Calculated properties

TiPtSi (F-43m) by r2SCAN+rVV10 → magnetic moment 0.00 μB per atom
RbNbO2 (Pma2) by r2SCAN+rVV10 → volume 21.9 Å³ per atom
Cs3CuO3 (P21/c) by r2SCAN+U → shear modulus 10 GPa, Young's modulus 28 GPa
ScInSe2 (R-3m), carriers: both by HSE06 → least vertical distance from the electrons' band to the next, near its edge, in HSE06, up to 5 eV 0.18 eV, hole mass in HSE06, in the lightest direction 0.10 mₑ, hole mass in HSE06, in the heaviest direction 0.38 mₑ, assured density-of-states mass of the holes in HSE06 0.24 mₑ, complexity factor of the holes in HSE06 1.3, assured complexity factor of the holes in HSE06 1.3
CuAu-ordered Ga2AsP (P-4m2) by r2SCAN → magnetic moment 0.00 μB per atom
Re2OsAl2 (I4/mmm), (001)-oriented surface by r2SCAN → surface energy 2.67 J/m²
In7Sb3Te6 (C2) by HSE06 → formation energy -0.36 eV per atom
tetragonal TlS (I4/mcm) by r2SCAN+rVV10 → bulk modulus 34 GPa; vs lab value: bulk modulus = 29 GPa (TlSe type (TlS I), polycrystal, 298 K, high-pressure X-ray diffraction)
K4NaCaNi6O12 (P1) by r2SCAN+U (remark: the magnetic order is undecided) → largest atomic moment 1.62 μB, magnetisation 0.03 T, lead of parallel spins over the best other order -20.8 meV per magnetic atom
Au2SbAsTe2 (P1) by r2SCAN+rVV10 → bulk modulus 35 GPa
Mn2FeO3 (I-4m2) by r2SCAN+U → energy above competing phases 37 meV/atom
Sc2SeS2 (Immm) by HSE06 → computed band gap 2.13 eV
SrC6F (P63/mmc) by r2SCAN → magnetic moment 0.00 μB per atom
B2AsP (I-42d) by HSEsol → formation energy -0.32 eV per atom
PtAlGe (F-43m) by PBEsol → volume 17.3 Å³ per atom
Sc5GeSe5 (C2/m) by r2SCAN → volume 22.1 Å³ per atom
Ga2SnSe3 (P3m1) by HSE06 → computed least direct gap 1.58 eV, computed band gap with spin-orbit coupling 1.43 eV
BaLuSn2SbTeO12 (P3), temperature: 300 by Boltzmann equation in PET-MAD, on a structure that the potential relaxed and DFT didn't → share of the lattice thermal conductivity that is tunnelling between modes at 300 K by the Boltzmann equation in a learned potential 3.42 %, share of the heat-carrying phonons' scattering that is by four-phonon collisions at 300 K by the Boltzmann equation in a learned potential 4.1 %, free path beyond which half of the heat is carried at 300 K by the Boltzmann equation in a learned potential 27.2 nm, lattice thermal conductivity along a at 300 K by the Boltzmann equation in a learned potential 5.94 W/(m K), lattice thermal conductivity along b at 300 K by the Boltzmann equation in a learned potential 5.94 W/(m K), lattice thermal conductivity along c at 300 K by the Boltzmann equation in a learned potential 2.49 W/(m K)
Cs2BrCl5 (P21/m), (10-1) surface by r2SCAN+rVV10 → surface energy 0.21 J/m²
MgZnSeS (P3m1), temperature: 300 by Boltzmann equation in PET-MAD, on a structure that the potential relaxed and DFT didn't → share of the lattice thermal conductivity that is tunnelling between modes at 300 K by the Boltzmann equation in a learned potential 0.72 %, share of the heat-carrying phonons' scattering that is by four-phonon collisions at 300 K by the Boltzmann equation in a learned potential 10.1 %, free path beyond which half of the heat is carried at 300 K by the Boltzmann equation in a learned potential 77.3 nm, lattice thermal conductivity along a at 300 K by the Boltzmann equation in a learned potential 17.77 W/(m K), lattice thermal conductivity along b at 300 K by the Boltzmann equation in a learned potential 17.77 W/(m K), lattice thermal conductivity along c at 300 K by the Boltzmann equation in a learned potential 8.28 W/(m K)
Sc3InO6 (Ia-3) by r2SCAN → bulk modulus 180 GPa
LiMgPdSi (F-43m) by r2SCAN → formation energy -0.52 eV per atom
Mg2ZnS3 (Cmc21) by r2SCAN, of the electrons alone, at long wavelengths → birefringence 0.026, refractive index 2.055
K2LiCoH6 (Fm-3m) by r2SCAN+rVV10 → shear modulus 21 GPa, Young's modulus 52 GPa
TlLuAu2Br6 (P1) by HSEsol → magnetic moment 0.00 μB per atom
Li2SiO3 (C2/m) by r2SCAN → bulk modulus 151 GPa
L12 Cu3Al (Pm-3m), (100)-oriented surface by r2SCAN → surface energy 1.77 J/m²
ordered Cs0.75Li0.25F (R-3c) by r2SCAN+rVV10 → bulk modulus 29 GPa
RuBe3 (I4/mmm), (213)-oriented surface by r2SCAN → work function 4.67 eV
RbBaSb (Pnma), temperature: 300 by Boltzmann equation in PET-MAD, on a structure that the potential relaxed and DFT didn't → share of the lattice thermal conductivity that is tunnelling between modes at 300 K by the Boltzmann equation in a learned potential 18.99 %, share of the heat-carrying phonons' scattering that is by four-phonon collisions at 300 K by the Boltzmann equation in a learned potential 8.8 %, free path beyond which half of the heat is carried at 300 K by the Boltzmann equation in a learned potential 6.3 nm, lattice thermal conductivity along a at 300 K by the Boltzmann equation in a learned potential 0.76 W/(m K), lattice thermal conductivity along b at 300 K by the Boltzmann equation in a learned potential 0.80 W/(m K), lattice thermal conductivity along c at 300 K by the Boltzmann equation in a learned potential 0.69 W/(m K)
TlBa6Zr6SbO21 (R-3) by r2SCAN → formation energy -3.29 eV per atom
MnAl2O4 spinel (Fd-3m), temperature: 300 by Boltzmann equation in r2SCAN+U (remark: without scattering by spins) → mean lattice thermal conductivity at 300 K by the Boltzmann equation in r2SCAN+U 18.80 W/(m K), lattice thermal conductivity in r2SCAN+U at 300 K in the worst direction 18.8 W/(m K), ratio of the best direction's lattice thermal conductivity to the worst's at 300 K by the Boltzmann equation in r2SCAN+U 1.00